First-principles data

1. LaSr2NaSe4 (space group P2/m, No. 10), (001) plane strained biaxially by -0.5%: GGA-PBEsol (remark: without LO-TO splitting) highest-frequency Γ mode without LO–TO splitting 180 cm-1
2. Al2Ga2N3P (space group P3m1, No. 156): HSE cell volume per atom 12.8 Å³/atom
3. ordered CaPdRuSi1.5Ge0.5 (space group C2, No. 5): PET-OMat-S (machine-learned potential) compression modulus 110 GPa
4. ordered Mo1.5W1.5Pt (space group R32, No. 155): GGA-PBEsol compression modulus 305 GPa
5. In2Zn4YLaMg2 (space group C222, No. 21): rMS-RPBEl cell volume per atom 21.9 Å³/atom
6. CdKCs2F6 (space group C2/m, No. 12): GGA-PBEsol a-axis lattice constant 11.33 Å, b-axis length 6.523 Å, lattice constant c 6.574 Å, ρ 4.452 g/cc, average nearest-neighbor distance ⟨dNN⟩ 2.361 Å, angle β between the conventional lattice vectors a and c 125.3 deg
7. ordered Zn0.5Cd0.5O (space group I-42d, No. 122), at 12 GPa: HSE computed bandgap 1.54 eV
8. C40 chromium disilicide (space group P6222, No. 180), -3% (0001) biaxial strain, out-of-plane dimension fixed: r²SCAN strain energy 37.71 meV/atom, mean in-plane normal stress in the tension-positive convention -18.88 GPa
9. NbRu3N4 (space group Pm-3m, No. 221): vdW-DF-cx density of states N(E) averaged over approximately EF ± 0.2 eV 1.094 states/eV per atom
10. MgCdZnO3 (space group P-3m1): vdW-DF2 computed bandgap 0.90 eV
11. LiHfPtAl (space group F-43m): r²SCAN ρ 10.93 g/cc, average nearest-neighbor distance ⟨dNN⟩ 2.719 Å, a-axis lattice constant 6.279 Å, average distance from the Al site to its 8 nearest neighbors 2.719 Å
12. Cu2HgCl2Br2 (space group C2): PET-OMAD-S+D3(BJ) (machine-learned potential) compression modulus 25 GPa